Calculated properties

Task: estimate the r2SCAN result for a recoiling O atom in Si2N2O (sinoite structure, axes c < b < a, PKA bonded to 2 Si, 200-atom supercell, 0 K, recoil about 3° off [100] and 18° from the nearest bond direction, impact parameter 0.5 Å to the Si atom 1.6 Å ahead, single trajectory at 35.7 eV PKA energy) (remark: not checked against measurements).
Answer: stored defect energy after relaxation 8.59 eV